Compound & Symmetry & Case & Theory & Remark & Thermopower S with 1e+18 carriers/cm³ at 600 K [μV K⁻¹] & Thermopower S with 1e+19 carriers/cm³ at 600 K [μV K⁻¹] & Thermopower S with 1e+20 carriers/cm³ at 600 K [μV K⁻¹] & Thermopower S with 1e+21 carriers/cm³ at 600 K [μV K⁻¹] \\
\hline
chalcopyrite CdSnP2 & I-42d, No. 122 & positive charge carriers (holes) & r2SCAN with spin–orbit coupling & The undoped crystal's own electrons and holes change the coefficient by 10 μV/K or more up to 10¹⁸ per cm³ at 900 K, and the second set's often at heavier doping and lower temperature too. Those values hang on the gap, and on giving electrons and holes the same relaxation time. r2SCAN usually makes a gap too narrow. HSE06 gives these bands a gap of 1.24 eV & 599 & 404 & 227 & 90 \\
LaV3O9 & C222_1, No. 20 & n-type conduction & HSE06 with spin–orbit coupling & - & -737 & -539 & -341 & -150 \\